First-principles data

InBN2 (space group R3m, rhombohedral), under 8 GPa pressure by PET-OMat-S (machine-learned potential) -> frequency of the lowest Γ-point optical mode (negative values denote imaginary frequencies) 185.4 cm⁻¹
SnZnO2 (space group C2/m, monoclinic) by MACE-MPA-0 (machine-learned potential) -> frequency of the lowest Γ-point optical mode (negative values denote imaginary frequencies) -197.5 cm⁻¹
ordered GaP0.5As0.5 (space group Pm, monoclinic) by r²SCAN -> frequency of the lowest Γ-point optical mode (negative values denote imaginary frequencies) 63.34 cm⁻¹
Ti2CdPb (space group Pmmm, orthorhombic), -1.5% isotropic strain within the (001) plane by PET-OMAD-S (machine-learned potential) -> frequency of the lowest Γ-point optical mode (negative values denote imaginary frequencies) 76.71 cm⁻¹
CrB (chromium monoboride) (space group Cmcm, orthorhombic), +2% [010] uniaxial strain by r²SCAN -> frequency of the lowest Γ-point optical mode (negative values denote imaginary frequencies) 276.5 cm⁻¹
LiPd2Cd (space group Fm-3m, cubic) by r²SCAN -> frequency of the lowest Γ-point optical mode (negative values denote imaginary frequencies) 121.1 cm⁻¹
FePI (space group Pmn21) by SevenNet-0 (machine-learned potential) -> frequency of the lowest Γ-point optical mode (negative values denote imaginary frequencies) 84.14 cm⁻¹
rock-salt NaF (space group Fm-3m), -1% uniaxial strain along [110] by vdW-DF-cx -> frequency of the lowest Γ-point optical mode (negative values denote imaginary frequencies) 231.9 cm⁻¹